First-principles data

## monoclinic P21/c Hf0.5Zr0.5O2 with 6.25% cation-site Na doping and 4.69% of O sites vacant for charge compensation, zero external stress, random alloy modelled by one Hf15Zr15Na2O61 SQS
r2SCAN+rVV10 results
average Bader charge per Na atom: 0.87 e
average Bader charge per Hf atom: 2.71 e
average Bader charge per Zr atom: 2.67 e
average Bader charge per O atom: -1.35 e